Computed values

Crystal  Space group  System  Method  Remark  Result
Pt₉Cu₃B₅  P6̄2m  cell and coordinates from the r²SCAN meta-GGA  r2SCAN + SOC + Boltzmann transport with a constant relaxation time  the same calculation in r2SCAN missed its lab check on Hall coefficients for a constant mean free path; the mean Hall coefficient's sign depends on the scattering that is assumed; so anisotropic that a polycrystal's value can lie far from the mean  normal Hall coefficient at 295 K (low field along a, negative for n-type conduction) 0.222 ×10⁻¹⁰ m³/C; low-field ordinary R_H (295 K, H ∥ c) 6.57 ×10⁻¹⁰ m³/C; ordinary R_H at 295 K (low-field limit, directional average, negative if electron-like) 2.34 ×10⁻¹⁰ m³/C
CsCl-type LuAu  -  cell and coordinates from the r²SCAN meta-GGA  r2SCAN + Boltzmann transport with a constant mean free path  this method missed its lab check  ordinary Hall coefficient for ω_cτ ≪ 1 at 295 K (R_H < 0 for electrons) 0.714 ×10⁻¹⁰ m³/C
L12 Pt3Sn  Pm-3m  r2SCAN structure  r2SCAN + SOC + Boltzmann transport with a constant mean free path  the same calculation in r2SCAN missed its lab check; the lattice has imaginary phonons at 295 K in one or more functionals; the mean Hall coefficient's sign depends on the scattering that is assumed  ordinary Hall coefficient for ω_cτ ≪ 1 at 295 K (R_H < 0 for electrons) 14.3 ×10⁻¹⁰ m³/C
Ti₂Ag  I4/mmm  cell and coordinates from the r²SCAN meta-GGA  PBEsol + Boltzmann transport with a constant relaxation time  the same calculation in r2SCAN missed its lab check on Hall coefficients for a constant mean free path  normal Hall coefficient at 295 K (low field along a, negative for n-type conduction) 2.01 ×10⁻¹⁰ m³/C; low-field ordinary R_H (295 K, H ∥ c) 2.58 ×10⁻¹⁰ m³/C; ordinary R_H at 295 K (low-field limit, directional average, negative if electron-like) 2.20 ×10⁻¹⁰ m³/C